Simulation summary

[r²SCAN+rVV10] dried a-SiO2 surface (strained, exposed Si, 1.4 free OH nm⁻²), band of the O-H stretch of OH bonded to Si (one mode per cell) at the reacting site before the step O-H* + SiMe3(NMe2) → O-SiMe3* + HNMe2, 1.5 nm² surface cell (remark: not checked against measurements; one small patch, and a learned potential made the glass): infrared intensity (per cell, field normal to the surface) = 5.3 km/mol
[r²SCAN-D4//ωB97X-D3(BJ)] gaseous Ir(acac)(C2H4), name: (acetylacetonato)(ethylene)iridium (remark: not checked against measurements): vertical ionization energy = 6.82 eV, adiabatic ionization energy = 6.77 eV, vertical electron affinity = 0.69 eV, adiabatic electron affinity = 1.21 eV, anion vertical detachment energy = 1.84 eV
[r²SCAN+rVV10] rhombohedral dibismuth tritelluride, Cr dopant on a Bi site (Cr_{Bi}): distance from the Cr atom to its nearest neighbour, Te (charge 0) = 2.80 Å, displacement of the Cr atom from the lattice site (charge 0) = 0.31 Å, distance from the Cr atom to its nearest neighbour, Te (charge -1) = 2.82 Å, displacement of the Cr atom from the lattice site (charge -1) = 0.22 Å
[optB88-vdW//rev-vdW-DF2] cleavage of hydrogen from surface-bound SiH2I, with SiHI and H both staying adsorbed, on Mo5Si3(110) terminated by silicon (remark: the same calculation in rev-vdW-DF2 missed its lab check): activation barrier from the adsorbed reactant = 0.72 eV